Computed values

Task: estimate the MN12-SX result for orthorhombic Mg$_2$CdZnTe$_4$ (space group Pmm2, orthorhombic).
Answer: theoretical smallest direct gap 2.359 eV

Q: What does HSE06 give for monoclinic Sr$_2$Ca$_2$Cd$_2$P$_2$BiSb (space group Cm, monoclinic) (fixed Sr$_2$Ca$_2$Mg$_2$P$_2$BiSb cell)?
A: The theoretical smallest direct gap is 0.933 eV.

Q: What does PBE0 give for tetragonal RbLiGa$_2$S$_4$ (space group I$\bar{4}$, tetragonal)?
A: The theoretical smallest direct gap is 4.260 eV.

Task: estimate the TPSSh result for tetragonal K$_2$BaTa$_2$O$_7$ (space group I4/mmm, tetragonal) (P = 8 GPa).
Answer: theoretical smallest direct gap 3.388 eV